Calculated properties

| compound | space group | system | functional | result |
|---|---|---|---|---|
| KNi2Se2 | I4/mmm | - | SevenNet-0 (machine-learned potential) | enthalpy of formation -0.54 eV/atom |
| In2SeS | R3m | sheet, 4 layers | r²SCAN+D3(BJ) | avg. NN distance rNN 2.583 Å; distance between the outermost atomic planes 29.99 Å; average layer spacing d_avg 8.225 Å |